According to Quantum ESPRESSO (PBE, equivalent core), the CH2-bridged silicon dimer functionalized with HO (left) and CH3 (right) has a Si 2p core-level shift of the left atom of 1.06 eV and a ΔEB(Si 2p) of the right atom of 0.62 eV.